We ran r2SCAN meta-GGA on AcSc15Te16 (actinium scandium telluride) (P-3m1) and found that its ΔEf is -1.33 eV atom⁻¹.
We ran r2SCAN+rVV10 on Sr3SnO (strontium tin oxide) (R-3m) and found that its ΔEf is -1.72 eV atom⁻¹.
When MgBe4Se2S3 (C2) is calculated with r2SCAN+rVV10, the ΔEf is -1.16 eV atom⁻¹.
We ran HSE06 hybrid DFT on ZnTeO4 (P21/c) and found that its ΔEf is -1.12 eV atom⁻¹.
When SrSi2S5 (I-42d) is calculated with r2SCAN meta-GGA, the ΔEf is -1.23 eV atom⁻¹.
We ran HSEsol on BaGaAlSe4 (barium gallium aluminum selenide) (I222) and found that its ΔEf is -1.37 eV atom⁻¹.
We ran r2SCAN meta-GGA on PaVO5 (protactinium vanadium oxide) (Pma2) and found that its ΔEf is -3.20 eV atom⁻¹.
When Ac2Si2S7 (P-1) is calculated with HSE06 hybrid DFT, the ΔEf is -1.57 eV atom⁻¹.
We ran r2SCAN+rVV10 on In25Se24 (indium selenide) (Cm) and found that its ΔEf is -0.58 eV atom⁻¹.
We ran r2SCAN meta-GGA on Na2CaAu3As3 (sodium calcium gold arsenide) (R-3c) and found that its ΔEf is -0.57 eV atom⁻¹.
We ran r2SCAN+rVV10 on PbMgI4 (P2/m) and found that its ΔEf is -0.96 eV atom⁻¹.
We ran r2SCAN+rVV10 on Bi3O2Se3 (I4/mmm) and found that its ΔEf is -0.80 eV atom⁻¹.
We ran r2SCAN meta-GGA on MgSc8In22TcS48 (R3) and found that its ΔEf is -1.09 eV atom⁻¹.
When Zn2(NH2)F3 (Cmcm) is calculated with r2SCAN meta-GGA, the ΔEf is -1.57 eV atom⁻¹.
When LaYO2(O2) (Cm) is calculated with r2SCAN meta-GGA, the ΔEf is -3.16 eV atom⁻¹.
When intermetallic CaZn3Al2 (P63/mmc) is calculated with r2SCAN meta-GGA, the ΔEf is -0.18 eV atom⁻¹.
We ran r2SCAN meta-GGA on CaPb2MgO6 (R3) and found that its ΔEf is -1.84 eV atom⁻¹.
When TlRh15(BO3)16 (R-3) is calculated with B3LYP, the ΔEf is -1.84 eV atom⁻¹.
When TlInTeSe4 (I-4) is calculated with r2SCAN+rVV10, the ΔEf is -0.33 eV atom⁻¹.
We ran r2SCAN meta-GGA on Al5O8 (P63mc) and found that its ΔEf is -3.07 eV atom⁻¹.
When half-Heusler TiCoSn is calculated with r2SCAN meta-GGA, the ΔEf is -0.28 eV atom⁻¹.
When LiPd2ScSe2 (lithium palladium scandium selenide) (I-42d) is calculated with r2SCAN meta-GGA, the ΔEf is -0.99 eV atom⁻¹.
When NaMg2HfZr2 (P-6m2) is calculated with r2SCAN+rVV10, the ΔEf is 0.08 eV atom⁻¹.
When Fe(SO4)(OH) (P-1) is calculated with r2SCAN+U+rVV10, the ΔEf is -1.53 eV atom⁻¹.
When Y2NiBi2 (R3m) is calculated with HSE06+D3, the ΔEf is -1.02 eV atom⁻¹.
When RuIr4Pd2Hg2CdGa6 (Pmm2) is calculated with r2SCAN meta-GGA, the ΔEf is -0.40 eV atom⁻¹.
When Ag15ZnSiP15N32 (I-4) is calculated with r2SCANh, the ΔEf is -0.23 eV atom⁻¹.
Experimentally, Pt0.1Ni0.9 (alloy, Fm-3m) has a formation enthalpy of -2.72 kJ/mol (298 K, solid solution, from solid Pt and Ni). We ran r2SCAN meta-GGA on intermetallic Ni9Pt (I4/mmm) and found that its ΔEf is 0.14 eV atom⁻¹.
We ran r2SCAN meta-GGA on Th35N36 (thorium nitride) (P4/mmm) and found that its ΔEf is -1.70 eV atom⁻¹.
When TlAl3V4O16 (thallium aluminum vanadium oxide) (R-3) is calculated with r2SCAN+rVV10, the ΔEf is -2.51 eV atom⁻¹.
We ran HSE06 hybrid DFT on Mg3Ga2SnO8 (magnesium gallium tin oxide) (P2/m) and found that its ΔEf is -2.27 eV atom⁻¹.
We ran r2SCAN meta-GGA on NiCr2Te3 (nickel chromium telluride) (R-3c) and found that its ΔEf is -0.26 eV atom⁻¹.